Calculated properties

* cleavage of the Ti–N bond in TiF3-NHTi(OH)3 by HO2⁻ in aqueous solution, the O-O bond of the attacking HO2⁻ staying whole, TiF3-NHTi(OH)3 modelling oxidized Ti nitride surfaces, 3 further explicit waters, etchant at 1 mol/L, a path on which the metal first binds the new group: ωB97M-V/SMD//B3LYP-D4 (remark: this method missed its lab check; includes the metal's uptake of water; the metal may hold too few waters; forms with a further bridge, which can be much lower, were left out) electronic energy of the reactant complex relative to the isolated reactants -233.9 kJ/mol, relative electronic energy of TS1 (Ti–O bond forming, separated reactants = 0) -199.8 kJ/mol, electronic energy of INT1 (scissile bond intact, new group other than water bound to the metal) relative to the isolated reactants -217.0 kJ/mol, electronic energy of the hydrogen-transfer transition state (TS2) referenced to the infinitely separated reactants -193.8 kJ/mol, electronic energy of the second intermediate (bond intact, new non-water ligand on the metal) relative to separated reactants -239.1 kJ/mol, third transition-state electronic energy for 2 hydrogen transfers, referenced to infinitely separated reactants -223.8 kJ/mol
* the aqueous cleavage of the Hf-O bond of Hf(OH)F2-OHf(OH)3 (a cluster model of HfO2) by H2O2 (keeping its O-O bond), 3 further explicit waters, etchant at 1 mol/L, a path on which the metal first binds the new group: ωB97M-V/SMD//B3LYP-D4 (remark: this method missed its lab check; includes the metal's uptake of water; the metal may hold too few waters; forms with a further bridge, which can be much lower, were left out) electronic energy of the reactant complex relative to the isolated reactants -172.1 kJ/mol, relative electronic energy of TS1 (Hf–O bond forming, separated reactants = 0) -161.2 kJ/mol, electronic energy of INT1 (scissile bond intact, new group other than water bound to the metal) relative to the isolated reactants -180.5 kJ/mol, electronic energy of the hydrogen-transfer transition state (TS2) referenced to the infinitely separated reactants -175.2 kJ/mol, electronic energy of the second intermediate (bond intact, new non-water ligand on the metal) relative to separated reactants -207.0 kJ/mol, relative electronic energy of TS3 (Hf-O scission, separated reactants set to zero) -136.6 kJ/mol
* oxidation by H2O2(aq) combined with F⁻ of the germanium-silicon bond in the GeH(OH)2-SiH3 cluster used to model SiGe, 3 further explicit waters, etchant at 1 mol/L, its parts already together, multistep oxidation: ωB97M-V/SMD//B3LYP-D4 (remark: this method missed its lab check) electronic energy of the reactant complex relative to the isolated reactants -48.7 kJ/mol, relative electronic energy of TS1 (Si–F bond forming, separated reactants = 0) 4.2 kJ/mol, electronic energy of the first intermediate relative to the separated reactants (with the bond whole) -46.8 kJ/mol, electronic energy of the second intermediate relative to the separated reactants (with the bond broken and nothing in its place) -41.3 kJ/mol, electronic energy of the third intermediate relative to the separated reactants (with the bond broken and nothing in its place) -70.7 kJ/mol, electronic energy of the fourth intermediate relative to the separated reactants (with the bond broken and nothing in its place) -21.4 kJ/mol
* aqueous cleavage of the Ti-N bond of Ti(OOH)(OH)2-NHTi(OH)3 (a cluster model of titanium nitride in peroxide) by HF with H3O⁺, 3 further explicit waters, etchant at 1 mol/L, its parts already together, a path on which the metal first binds the new group: ωB97M-V/SMD//B3LYP-D4 (remark: this method missed its lab check; includes the metal's uptake of water; the metal may hold too few waters; forms with a further bridge, which can be much lower, were left out) electronic energy of the reactant complex relative to the isolated reactants -150.7 kJ/mol, relative electronic energy of TS1 (Ti–F bond forming, separated reactants = 0) -105.6 kJ/mol, ΔE_el of the intermediate vs. separated reactants (scissile bond intact, new non-aqua ligand on the metal) -181.2 kJ/mol, electronic energy ΔE of the second TS (rupture of the Ti–N bond) measured from the separated reactants -135.4 kJ/mol, electronic energy of the post-reaction complex with respect to the separated reactants -268.3 kJ/mol